- K3LaAs2O8 (No. 4): r2SCAN meta-GGA (remark: signs depend on the cell's orientation) lattice contribution to the linear electro-optic coefficient r22 0.88 pm/V, lattice contribution to the linear electro-optic coefficient r12 -0.43 pm/V, lattice contribution to the linear electro-optic coefficient r32 0.17 pm/V, lattice contribution to the linear electro-optic coefficient r52 0.15 pm/V, lattice contribution to the linear electro-optic coefficient r41 0.15 pm/V, lattice contribution to the linear electro-optic coefficient r43 0.05 pm/V
- HfMgO3 (No. 148), 600 K: r2SCAN meta-GGA wavenumber below which modes carry 50% of the heat in a polycrystal with 100 nm grains 77 cm⁻¹, wavenumber below which modes carry 90% of the heat in a polycrystal with 100 nm grains 279 cm⁻¹
- Ga3Sr3N5 (No. 2), holes: HSE06 + spin-orbit coupling peak thermoelectric power factor per relaxation time at room temperature 8.9 ×10¹⁰ W/(m K² s), peak thermoelectric power factor per relaxation time at 600 K 17 ×10¹⁰ W/(m K² s), peak thermoelectric power factor per relaxation time at 900 K 21 ×10¹⁰ W/(m K² s)
- MgPSeS2 (No. 12): r2SCAN+rVV10 energy above hull (E_hull) 5 meV/atom, cohesive energy of the solid 3.69 eV per atom, theoretical density 2.98 g/cc
- TeS (No. 1): r2SCAN+rVV10 mean phonon frequency ⟨ω⟩ for Te atoms 94 cm⁻¹, mean phonon frequency ⟨ω⟩ for S atoms 215 cm⁻¹
- Bi3O4Cl (No. 15), holes: r2SCAN + spin-orbit coupling thermopower at 600 K for a doping level of 1e+18 cm⁻³ 748 uV/K, thermopower at 600 K for a doping level of 1e+19 cm⁻³ 549 uV/K, thermopower at 600 K for a doping level of 1e+20 cm⁻³ 351 uV/K, thermopower at 600 K for a doping level of 1e+21 cm⁻³ 152 uV/K
- K2S3O6 (No. 62): r2SCAN meta-GGA static relative permittivity 5.6 [observed: static permittivity 5.7 (293 K, at 1.8 MHz)]
- ordered HgGeAs1.5P0.5 (No. 5), electrons: r2SCAN + spin-orbit coupling (remark: The undoped crystal's own electrons and holes change the coefficient by 10 μV/K or more up to 10¹⁸ per cm³ at 300 K, up to 10¹⁹ at 600 K and up to 10¹⁹ at 900 K, and the second set's often at heavier doping and lower temperature too. Those values hang on the gap, and on giving electrons and holes the same relaxation time. r2SCAN usually makes a gap too narrow. HSE06 gives these bands a gap of 0.04 eV) thermopower at room temperature for a doping level of 1e+18 cm⁻³ -93 uV/K, thermopower at room temperature for a doping level of 1e+19 cm⁻³ -44 uV/K, thermopower at room temperature for a doping level of 1e+20 cm⁻³ -55 uV/K
- 3R-ZrCl2 (R3m): r2SCAN + spin-orbit coupling (remark: The undoped crystal's own electrons and holes change the coefficient by 10 μV/K or more up to 10¹⁸ per cm³ at 900 K, and the second set's often at heavier doping and lower temperature too. Those values hang on the gap, and on giving electrons and holes the same relaxation time. r2SCAN usually makes a gap too narrow. HSE06 gives these bands a gap of 1.36 eV) undoped Seebeck coefficient at 600 K 141 uV/K, undoped Seebeck coefficient at 900 K 111 uV/K
- CrB-type NbB (No. 63), holes: HSE06 + spin-orbit coupling thermopower at room temperature for a doping level of 1e+18 cm⁻³ -11 uV/K, thermopower at room temperature for a doping level of 1e+19 cm⁻³ -11 uV/K, thermopower at room temperature for a doping level of 1e+20 cm⁻³ -11 uV/K, thermopower at room temperature for a doping level of 1e+21 cm⁻³ -12 uV/K
- Y2NiCu (Amm2): r2SCAN meta-GGA intraband plasma frequency Ωp 4.0 eV, rms electron speed at EF 0.46 ×10⁶ m/s, ħω_ln 13 meV, Allen–Dynes root-mean-square phonon frequency ω2 15 meV, electron-phonon coupling constant λ times mean square phonon energy 70 meV², median phonon energy weighted by α²F(ω)/ω 14 meV
- RhY2SbO7 (No. 74): r2SCAN + spin-orbit coupling S (undoped, τ ∝ 1/DOS, 900 K) -417 uV/K
- Ba5PtSe4 (I4/mmm), at 300 K: r2SCAN+rVV10 median phonon group velocity (heat-carrying modes, minimum-κ direction) 1.3 km/s, median lifetime of phonons carrying heat along the worst-conducting direction 24 ps
- Ni4TiHf2Sb4 (No. 121): r2SCAN meta-GGA C11 222 GPa, C12 74.5 GPa, C13 72.0 GPa, C33 224 GPa, C44 66.8 GPa, C66 72.7 GPa
- ordered ZnSe0.25S0.75 (No. 215): r2SCAN meta-GGA highest linear electro-optical (Pockels) coefficient 2.23 pm/V, maximum electro-optic figure of merit n³r 30.1 pm/V, largest n³r divided by the dielectric constant along the field 3.42 pm/V, refractive index 2.38
- wadeite-type TiRb2Si3O9, electrons: HSE06 + spin-orbit coupling thermopower at 600 K for a doping level of 1e+18 cm⁻³ -846 uV/K, thermopower at 600 K for a doping level of 1e+19 cm⁻³ -648 uV/K, thermopower at 600 K for a doping level of 1e+20 cm⁻³ -449 uV/K, thermopower at 600 K for a doping level of 1e+21 cm⁻³ -249 uV/K